{"formula": "amorphous Si47N25H19C9 at 2.020 g/cm³", "xc": "r2SCAN+rVV10", "remark": "a learned potential made the glass; this method failed its lab check; its conductivities tend to be low", "Allen-Feldman thermal conductivity (600 K) [W/(m K)]": 0.761}
{"formula": "amorphous Ge0.49Se0.22Te0.22Sb0.07", "xc": "r2SCAN+rVV10", "remark": "a learned potential made the glass; this method failed its lab check; its conductivities tend to be low", "Allen-Feldman thermal conductivity (100 K) [W/(m K)]": 0.163, "Allen-Feldman thermal conductivity (150 K) [W/(m K)]": 0.172, "Allen-Feldman thermal conductivity (200 K) [W/(m K)]": 0.176, "Allen-Feldman thermal conductivity (250 K) [W/(m K)]": 0.178, "Allen-Feldman thermal conductivity (400 K) [W/(m K)]": 0.180, "Allen-Feldman thermal conductivity (500 K) [W/(m K)]": 0.181}
{"formula": "amorphous silicon-boron-hydrogen (48 at.% Si, 29 at.% B and 23 at.% H, ρ = 2.258 g/cm³)", "xc": "r2SCAN+rVV10", "remark": "a learned potential made the glass; this method failed its lab check; its conductivities tend to be low", "Allen-Feldman thermal conductivity (600 K) [W/(m K)]": 0.661}
{"formula": "amorphous Sn75In16Zn9 oxide", "xc": "r2SCAN+rVV10", "remark": "a learned potential made the glass; this method failed its lab check; its conductivities tend to be low", "Allen-Feldman thermal conductivity (600 K) [W/(m K)]": 0.936}
{"formula": "amorphous In0.92Hf0.08O1.54", "xc": "r2SCAN+rVV10", "remark": "a learned potential made the glass; this method failed its lab check; its conductivities tend to be low", "Allen-Feldman thermal conductivity (600 K) [W/(m K)]": 0.915}
{"formula": "amorphous As5S50Te45", "xc": "r2SCAN+rVV10", "remark": "a learned potential made the glass; this method failed its lab check; its conductivities tend to be low", "Allen-Feldman thermal conductivity (600 K) [W/(m K)]": 0.146}
{"formula": "amorphous aluminum lanthanum barium oxynitride (Al0.71La0.15Ba0.14O0.838N0.394)", "xc": "r2SCAN+rVV10", "remark": "a learned potential made the glass; this method failed its lab check; its conductivities tend to be low", "Allen-Feldman thermal conductivity (600 K) [W/(m K)]": 0.965}
{"formula": "amorphous Hf0.3Nb0.27Ti0.23La0.2O2.04", "xc": "r2SCAN+rVV10", "remark": "a learned potential made the glass; this method failed its lab check; its conductivities tend to be low", "Allen-Feldman thermal conductivity (600 K) [W/(m K)]": 0.922}
{"formula": "amorphous Hf36Zr28Y20Sc16 oxide", "xc": "r2SCAN+rVV10", "remark": "a learned potential made the glass; this method failed its lab check; its conductivities tend to be low", "Allen-Feldman thermal conductivity (600 K) [W/(m K)]": 1.04}
{"formula": "amorphous Te0.44Sb0.29Ge0.2Se0.07", "xc": "r2SCAN+rVV10", "remark": "a learned potential made the glass; this method failed its lab check; its conductivities tend to be low", "Allen-Feldman thermal conductivity (100 K) [W/(m K)]": 0.153, "Allen-Feldman thermal conductivity (150 K) [W/(m K)]": 0.160, "Allen-Feldman thermal conductivity (200 K) [W/(m K)]": 0.162, "Allen-Feldman thermal conductivity (250 K) [W/(m K)]": 0.163, "Allen-Feldman thermal conductivity (400 K) [W/(m K)]": 0.165, "Allen-Feldman thermal conductivity (500 K) [W/(m K)]": 0.165}
{"formula": "amorphous Sn0.28Ga0.27In0.27Zn0.18O1.55", "xc": "r2SCAN+rVV10", "remark": "a learned potential made the glass; this method failed its lab check; its conductivities tend to be low", "Allen-Feldman thermal conductivity (600 K) [W/(m K)]": 0.890}
{"formula": "amorphous SnInOx (Sn:In = 65:35)", "xc": "r2SCAN+rVV10", "remark": "a learned potential made the glass; this method failed its lab check; its conductivities tend to be low", "Allen-Feldman thermal conductivity (600 K) [W/(m K)]": 0.918}
{"formula": "amorphous aluminum magnesium yttrium oxynitride (Al0.51Mg0.29Y0.2O1.143N0.141)", "xc": "r2SCAN+rVV10", "remark": "a learned potential made the glass; this method failed its lab check; its conductivities tend to be low", "Allen-Feldman thermal conductivity (100 K) [W/(m K)]": 0.496, "Allen-Feldman thermal conductivity (150 K) [W/(m K)]": 0.751, "Allen-Feldman thermal conductivity (200 K) [W/(m K)]": 0.937, "Allen-Feldman thermal conductivity (250 K) [W/(m K)]": 1.07, "Allen-Feldman thermal conductivity (400 K) [W/(m K)]": 1.28, "Allen-Feldman thermal conductivity (500 K) [W/(m K)]": 1.35}
{"formula": "amorphous Ge0.48S0.47Se0.05", "xc": "r2SCAN+rVV10", "remark": "a learned potential made the glass; this method failed its lab check; its conductivities tend to be low", "Allen-Feldman thermal conductivity (600 K) [W/(m K)]": 0.253}
{"formula": "amorphous hafnium oxynitride (HfO0.8N0.8)", "xc": "r2SCAN+rVV10", "remark": "a learned potential made the glass; this method failed its lab check; its conductivities tend to be low", "Allen-Feldman thermal conductivity (600 K) [W/(m K)]": 0.976}
{"formula": "amorphous Si67La20Zr13 oxynitride with 35% N", "xc": "r2SCAN+rVV10", "remark": "a learned potential made the glass; this method failed its lab check; its conductivities tend to be low", "Allen-Feldman thermal conductivity (600 K) [W/(m K)]": 0.933}
{"formula": "amorphous Te0.89In0.11", "xc": "r2SCAN+rVV10", "remark": "a learned potential made the glass; this method failed its lab check; its conductivities tend to be low", "Allen-Feldman thermal conductivity (600 K) [W/(m K)]": 0.134}
{"formula": "amorphous Zr58La42 oxide", "xc": "r2SCAN+rVV10", "remark": "a learned potential made the glass; this method failed its lab check; its conductivities tend to be low", "Allen-Feldman thermal conductivity (600 K) [W/(m K)]": 0.940}
{"formula": "amorphous Zn0.46In0.26Sn0.15Ga0.13O1.34", "xc": "r2SCAN+rVV10", "remark": "a learned potential made the glass; this method failed its lab check; its conductivities tend to be low", "Allen-Feldman thermal conductivity (100 K) [W/(m K)]": 0.466, "Allen-Feldman thermal conductivity (150 K) [W/(m K)]": 0.612, "Allen-Feldman thermal conductivity (200 K) [W/(m K)]": 0.711, "Allen-Feldman thermal conductivity (250 K) [W/(m K)]": 0.778, "Allen-Feldman thermal conductivity (400 K) [W/(m K)]": 0.880, "Allen-Feldman thermal conductivity (500 K) [W/(m K)]": 0.910}
{"formula": "amorphous Ta77La23 oxide", "xc": "r2SCAN+rVV10", "remark": "a learned potential made the glass; this method failed its lab check; its conductivities tend to be low", "Allen-Feldman thermal conductivity (600 K) [W/(m K)]": 0.769}
{"formula": "amorphous C-Si (6 at.% Si, balance C, ρ = 2.103 g/cm³)", "xc": "r2SCAN+rVV10", "remark": "a learned potential made the glass; this method failed its lab check; its conductivities tend to be low", "Allen-Feldman thermal conductivity (100 K) [W/(m K)]": 0.414, "Allen-Feldman thermal conductivity (150 K) [W/(m K)]": 0.726, "Allen-Feldman thermal conductivity (200 K) [W/(m K)]": 1.02, "Allen-Feldman thermal conductivity (250 K) [W/(m K)]": 1.27, "Allen-Feldman thermal conductivity (400 K) [W/(m K)]": 1.78, "Allen-Feldman thermal conductivity (500 K) [W/(m K)]": 1.98}
{"formula": "amorphous Ge0.43Se0.4S0.17", "xc": "r2SCAN+rVV10", "remark": "a learned potential made the glass; this method failed its lab check; its conductivities tend to be low", "Allen-Feldman thermal conductivity (600 K) [W/(m K)]": 0.198}
{"formula": "amorphous Ge35S35Te30", "xc": "r2SCAN+rVV10", "remark": "a learned potential made the glass; this method failed its lab check; its conductivities tend to be low", "Allen-Feldman thermal conductivity (600 K) [W/(m K)]": 0.154}
{"formula": "amorphous silicon aluminum zirconium oxynitride (Si0.65Al0.21Zr0.14O0.74N0.77)", "xc": "r2SCAN+rVV10", "remark": "a learned potential made the glass; this method failed its lab check; its conductivities tend to be low", "Allen-Feldman thermal conductivity (100 K) [W/(m K)]": 0.435, "Allen-Feldman thermal conductivity (150 K) [W/(m K)]": 0.666, "Allen-Feldman thermal conductivity (200 K) [W/(m K)]": 0.840, "Allen-Feldman thermal conductivity (250 K) [W/(m K)]": 0.970, "Allen-Feldman thermal conductivity (400 K) [W/(m K)]": 1.20, "Allen-Feldman thermal conductivity (500 K) [W/(m K)]": 1.28}